CH₃O on N/Ti-terminated TiN(100) by optB88-vdW//rev-vdW-DF2 (remark: the same calculation in rev-vdW-DF2 missed its lab check) => formation energy E_f with respect to gaseous CH₄, H₂O and H₂ -0.19 eV
m-HfO₂, V_O–N_O complex, charge 0, spin 1/2, on the O site with 4 Hf at a mean 2.20 Å and the O site with 3 Hf at a mean 2.08 Å, about C1 symmetry, nucleus: Hf with 6 O at 2.03 to 2.23 Å, with the most spin by HSE06 (remark: hardly checked against measurements for such a metal; the orbital term is left out, and may be large; the isotropic part lacks core polarization) => smallest-magnitude principal value of the ¹⁷⁷Hf hyperfine tensor 161 MHz, intermediate-magnitude principal value of the ¹⁷⁷Hf hyperfine tensor 166 MHz, hafnium-177 hyperfine interaction tensor eigenvalue farthest from zero 204 MHz
amorphous Ga-Zn oxide (Ga:Zn = 1:5), O atom (neighbours Zn at 1.93 Å (which has 3 O), Zn at 1.94 Å (4 O), Zn at 2.04 Å (4 O), Zn at 2.10 Å (4 O); 2.91 Å from the defect) at an O vacancy (charge +1; the missing O was bonded to 4 Zn; nearest metals Zn at 1.5 Å, Zn at 2.0 Å, Zn at 2.0 Å, Zn at 2.9 Å and Zn at 3.5 Å) by HSE06 on r²SCAN geometries (remark: a learned potential made the glass; this form is never the stable one in HSE06) => s-orbital spin population in the atom's PAW sphere 0.004 electrons, p contribution to the atom's net spin in its projector augmented-wave (PAW) sphere 0.047 electrons
diamond cubic Si, point defect B_Si, charge -1, no free-carrier scattering, 1e20 defects/cm³ by PBEsol (partly with r²SCAN force constants) + T-matrix and Boltzmann transport (remark: the same calculation in r2SCAN missed its lab check on dopants that give free carriers) => average phonon-defect scattering rate at 1 THz 0.020 ns⁻¹, average phonon-defect scattering rate at 1.5 THz 0.11 ns⁻¹, average phonon-defect scattering rate at 2 THz 0.42 ns⁻¹, average phonon-defect scattering rate at 3 THz 6.0 ns⁻¹, average phonon-defect scattering rate at 4 THz 39 ns⁻¹, average phonon-defect scattering rate at 6 THz 99 ns⁻¹
layered hexagonal (held flat) AlN with Zn on 8.33% of the cation sites and Hf on 8.33% of the cation sites, stress-free, one quasi-random Al40Zn4Hf4N48 cell by r²SCAN+rVV10 (remark: not checked against measurements) => lattice parameter a 3.335 Å, c 4.254 Å
tetragonal ZrO₂, point defect Kᵢ, with the pure elements as reservoirs by HSE06 (remark: a lower state may be missing; not checked against measurements) => E_form (EF at midgap) 4.55 eV, most stable charge state with the Fermi level at midgap 1 e, formation energy in the +1 charge state with the Fermi level at the valence band maximum 1.68 eV, formation energy in the 0 charge state with the Fermi level at the valence band maximum 6.76 eV
BiPh3 adsorbed on α-cristobalite SiO2(101) with 4.9 single silanols per nm², coverage 0.61 per nm², intact by r²SCAN+rVV10 (remark: this method missed its lab check) => ΔE_ads (negative means binding) -1.10 eV
gas-phase reaction MnCp(CO)2(NCMe) → MnCp(CO)2 + MeCN, NCMe: acetonitrile by a collision-limit estimate on ωB97M-V//PBE0-D3(BJ) (remark: not checked against measurements; unsure, as CCSD(T) disagrees; a ground state's spin is unsure) => maximum possible log10 k∞ at 200 °C, k∞ in s⁻¹ 7.9, maximum possible log10 k∞ at 300 °C, k∞ in s⁻¹ 9.8, maximum possible log10 k∞ at 400 °C, k∞ in s⁻¹ 11.2
CH₂CH* dissociation into CH₂* and CH* on Ru(0001) by harmonic transition-state theory on optB88-vdW//rev-vdW-DF2 (remark: the same calculation in rev-vdW-DF2 missed its lab check on barriers) => lg(k_fwd/s⁻¹) at 200 °C 3.5, lg(k_fwd/s⁻¹) at 300 °C 5.3, lg(k_fwd/s⁻¹) at 400 °C 6.5, log10 of the reverse rate constant in s⁻¹ at 300 °C, per site at unit coverages 1.4
CH₂C_ads → CHC_ads + H_ads on aluminum-terminated theta-phase CuAl₂(001) by RPBE//rev-vdW-DF2 (remark: not checked against measurements; the surface itself rearranges) => reaction energy relative to isolated adsorbed species, without coadsorbate interactions 0.89 eV
Sc₂O₃ (bulk) (Ia-3), etch reaction 1/2 Sc2O3(s) + 3 Hacac(g) → Sc(acac)3(g) + 1.5 H2O(g) by RPBE//r²SCAN+rVV10 (remark: only r2SCAN+rVV10 has a lab check's verdict) => ΔE_overall per atom removed -0.45 eV
GeAsSe (Pnna, No. 52), point defect N_Se by DD-RSH-CAM => distance between N and its nearest neighbor Ge in the +1 charge state 1.90 Å, N off-site displacement, q = +1 1.37 Å, distance between N and its nearest neighbor Ge in the 0 charge state 1.84 Å, N off-site displacement, q = 0 0.69 Å, distance between N and its nearest neighbor Ge in the -1 charge state 1.80 Å, N off-site displacement, q = -1 0.50 Å